Simulation summary

YPdGa6 [P4/mmm, tetragonal] by r2SCAN meta-GGA -> formation enthalpy -0.5 eV/atom
Y2Sc2GaN5 [Immm, orthorhombic] by r2SCAN meta-GGA -> formation enthalpy -1.6 eV/atom
ordered Sn0.375Si0.625 [R3m, rhombohedral] by HSE06 hybrid DFT -> formation enthalpy 0.2 eV/atom
AgSbO3 (silver antimonate) [C2/m, monoclinic] by optB88-vdW -> formation enthalpy -1.1 eV/atom
In2AlBP4 [Amm2, orthorhombic] by HSE06 hybrid DFT -> formation enthalpy -0.2 eV/atom
HfTa3CN3 [Amm2, orthorhombic] by DFT (PBEsol) -> formation enthalpy -1.2 eV/atom
V2TiMoSi4 [Pmm2] by MACE-MPA-0 (machine-learned potential) -> formation enthalpy -0.3 eV/atom
Na2ScSbS4 [P2/m, monoclinic] by revTPSS (remark: doubtful: it includes the strain energy of another functional's geometry) -> formation enthalpy -1.3 eV/atom
TaSi [Pnma, orthorhombic] by r2SCAN meta-GGA -> formation enthalpy -0.4 eV/atom
Li3Lu2ScPt3Pb3 [Imm2, orthorhombic] by DFT-LDA (remark: doubtful: it includes the strain energy of another functional's geometry) -> formation enthalpy -0.8 eV/atom
TaTi3Mo4 [Pmmm, orthorhombic] by DFT (PBEsol) -> formation enthalpy -0.1 eV/atom
CuAu2AgIn [P3m1, trigonal] by HSE06 hybrid DFT -> formation enthalpy 0.0 eV/atom
MgInAlTe4 [I-4] by DFT (PBEsol) -> formation enthalpy -0.5 eV/atom
ScNiAl [P-62m, hexagonal] by r2SCAN+rVV10 -> formation enthalpy -0.6 eV/atom
AgTaWMo [Pm, monoclinic] by DFT (PBEsol) -> formation enthalpy 0.3 eV/atom
ZnIn3SbTe4 [P1, triclinic] by DFT-LDA -> formation enthalpy -0.3 eV/atom